First-principles data

orthorhombic AsCoSb (Pmn2₁) by r²SCAN → electronic DOS at the Fermi energy 0.28 per eV per atom
monoclinic C₆H₄IN₃ (P2₁/c) by r2SCAN+rVV10 → NN C–H separation 1.08 Å, distance between nearest nitrogen atoms 1.31 Å, NN C–N separation 1.34 Å, NN C–I separation 2.09 Å
monoclinic AlRh₆Ti₃ (P2₁/m) by r²SCAN → Vzz at the Al nucleus -1.08 ×10²¹ V/m², asymmetry parameter of the electric field gradient at Al 0.84, Al NQCC (absolute value) 3.83 MHz, maximum aluminum nuclear quadrupole resonance (NQR) frequency 1.04 MHz
tetragonal P₂RhRuSr (I-4m2) by r²SCAN → average interband contribution to Im(ε) in the 800–2500 nm range 12
orthorhombic Ag₃Ca₃P (Cmcm) by r²SCAN → calcium 3d density of states at the Fermi energy per eV per calcium atom 0.25, silver 4d density of states at the Fermi energy per eV per silver atom 0.024, phosphorus 3p density of states at the Fermi energy per eV per phosphorus atom 0.12
cubic K₄NaNp₃O₁₂ (Im-3m) by r²SCAN → magnetization M 0.00 μB per atom
orthorhombic Ge₂Rh₃Y (Imma) by r²SCAN → Vzz at the Y nucleus -3.23 ×10²¹ V/m², asymmetry parameter of the electric field gradient at Y 0.99, Vzz at the Ge nucleus -9.14 ×10²¹ V/m², asymmetry parameter of the electric field gradient at Ge 0.75, Ge NQCC (absolute value) 43.3 MHz, maximum germanium nuclear quadrupole resonance (NQR) frequency 6.88 MHz
TiTa4S8 (P63/mmc) by r²SCAN → incompressibility 82 GPa